[r2SCAN] nitrogen incorporated in place of oxygen in the amorphous InGaZnO4 network, original O-site coordination: 1 Ga + 3 In at 1.83, 2.11, 2.18 and 2.27 Å, respectively (remark: a learned potential made the glass; not checked against measurements, and a related check on crystals missed; a single hole may be bound too weakly; one site in one model): transition level ε(+/0) measured down from the CBM = 0.59 eV, transition level ε(0/-) measured down from the CBM = 0.84 eV, transition level ε(+/0) measured from the VBM = 0.77 eV, transition level ε(0/-) measured from the VBM = 0.52 eV